Computed values

Q: What does PBEsol give for NaPd2Sb2Y (P63/mmc)?
A: The formation enthalpy is -0.73 eV per atom.

Q: What does r2SCAN give for ScZrAlB2 (P3m1)?
A: The formation enthalpy is -0.69 eV per atom.

Q: What does vdW-DF3-opt2 give for NaPZn (P4/nmm)?
A: The formation enthalpy is -0.42 eV per atom.

Q: What does r2SCAN give for BCsO4Zr (P-62m)?
A: The formation enthalpy is -2.95 eV per atom.

Task: estimate the r2SCAN+rVV10 result for Cl2Ir3Y4 (I4/mmm).
Answer: formation enthalpy -1.32 eV per atom

Task: estimate the r2SCAN result for AgPt (P63/mmc).
Answer: formation enthalpy -0.08 eV per atom

Q: What does r2SCAN give for Ca3Li4Na5O4 (P-3m1)?
A: The formation enthalpy is -1.49 eV per atom.

Task: estimate the r2SCAN+rVV10 result for HRbSe (P4/nmm).
Answer: formation enthalpy -0.81 eV per atom

As measured, TeCl4 (C2/c) has a formation enthalpy of -324 kJ/mol (298 K).
Task: estimate the r2SCAN+rVV10 result for TeCl4 (I41/amd).
Answer: formation enthalpy -0.65 eV per atom

Task: estimate the r2SCAN result for BaGe2Mg3 (P4/nmm).
Answer: formation enthalpy -0.50 eV per atom

Task: estimate the r2SCAN result for O13P4Y2 (C2221).
Answer: formation enthalpy -2.91 eV per atom

Task: estimate the r2SCAN result for ZrTaTcOs (F-43m).
Answer: formation enthalpy -0.58 eV per atom

Q: What does HSE06 give for GeO5SnSr (C2/c)?
A: The formation enthalpy is -2.14 eV per atom.

Task: estimate the r2SCAN result for ClO3TiY (C2/m).
Answer: formation enthalpy -3.35 eV per atom

Task: estimate the r2SCAN result for Zn(SeCN)2 (zinc selenocyanate) (P212121).
Answer: formation enthalpy 0.13 eV per atom

In experiments on LiHS (phase not stated), the formation enthalpy is -254.4 kJ/mol, or -0.8789 eV/atom.
Q: What does r2SCAN give for LiHS (lithium hydrosulfide) (P4/nmm)?
A: The formation enthalpy is -0.84 eV per atom.

Q: What does r2SCAN give for ScZr (C2/m)?
A: The formation enthalpy is 0.00 eV per atom.

Task: estimate the r2SCAN result for K3NaF4 (R-3m).
Answer: formation enthalpy -2.88 eV per atom

Q: What does r2SCAN give for C2GaNb2Ta (P63/mmc)?
A: The formation enthalpy is -0.67 eV per atom.

Task: estimate the r2SCAN result for Ca3NNa (P3m1).
Answer: formation enthalpy -0.49 eV per atom

Task: estimate the PBEsol result for Mo2TcAl2Si4 (C222).
Answer: formation enthalpy -0.57 eV per atom

Q: What does r2SCAN give for FeRuP4 (P21/c)?
A: The formation enthalpy is -0.53 eV per atom.

Task: estimate the r2SCAN result for Ca3Li2N2Na3 (P-4m2).
Answer: formation enthalpy -0.43 eV per atom

Q: What does r2SCAN give for KO4RbW (P3m1)?
A: The formation enthalpy is -2.35 eV per atom.